InSb (F-43m) with Si on 3.12% of the In sites (4.5×10²⁰ cm⁻³), periodic array of neutral dopants, at the undoped r2SCAN+rVV10 lattice, no spin-orbit coupling / TASK on r2SCAN geometries (remark: the same calculation in HSE06 missed its lab check) / calculated change in the band gap (undoped host with as many electrons in jellium) -0.009 eV
ZnSe:Ga (F-43m, N_Ga = 3.4×10²⁰ cm⁻³, 1.56% of Zn sites), regularly spaced neutral dopants, constrained to the pristine r2SCAN cell, no SO coupling / r2SCAN (remark: the same calculation in HSE06 missed its lab check) / calculated change in the band gap (undoped host with as many electrons in jellium) -0.008 eV / rise of the absorption edge (undoped host with as many electrons in jellium) 0.947 eV / optical effective mass (undoped host with as many electrons in jellium) 0.300 m_e / unscreened plasma energy (undoped host with as many electrons in jellium) 1.26 eV
Ta-substituted cubic SrTiO3 (Pm-3m) ([Ta] = 2.1×10²¹ cm⁻³, 12.5% of Ti sites), regularly spaced neutral dopants, constrained to the pristine r2SCAN cell, no SO coupling / r2SCAN (remark: the same calculation in HSE06 missed its lab check; forms that distort the whole host were lower) / calculated change in the band gap (undoped host with as many electrons in jellium) 0.177 eV / optical effective mass (undoped host with as many electrons in jellium) 0.790 m_e / unscreened plasma energy (undoped host with as many electrons in jellium) 1.91 eV
InSb:Be (F-43m, N_Be = 9.0×10²⁰ cm⁻³, 6.25% of In sites), ordered neutral dopants, r2SCAN+rVV10 lattice parameters of the pristine host, spin-orbit coupling neglected / HSE06 on r2SCAN geometries (remark: this method missed its lab check) / calculated change in the band gap (undoped host with as many holes in jellium) -0.018 eV / rise of the absorption edge (undoped host with as many holes in jellium) 0.593 eV / optical effective mass (undoped host with as many holes in jellium) 0.394 m_e / unscreened plasma energy (undoped host with as many holes in jellium) 1.78 eV
bromine-doped γ-InSe, R3m, with Br substituting for 2% of the Se atoms (3.4×10²⁰ /cm³), bulk layered solid, neutral supercell doping, In-bonded site (3 neighbors) in the +z half of its layer, frozen undoped r2SCAN+rVV10 lattice, site point group 3m, scalar-relativistic (no SOC) / r2SCAN on r2SCAN+rVV10 geometries (remark: the same calculation in HSE06 missed its lab check; another form is close in energy, and other methods may prefer it) / calculated change in the band gap (undoped host with as many electrons in jellium) -0.003 eV
α-Ga2O3 (R-3c) with Ge on 3.12% of the Ga sites (1.3×10²¹ cm⁻³), periodic array of neutral dopants, at the undoped r2SCAN lattice, no spin-orbit coupling / TASK on r2SCAN geometries (remark: the same calculation in HSE06 missed its lab check) / calculated change in the band gap (undoped host with as many electrons in jellium) -0.036 eV / optical effective mass (undoped host with as many electrons in jellium) 0.445 m_e / unscreened plasma energy (undoped host with as many electrons in jellium) 2.00 eV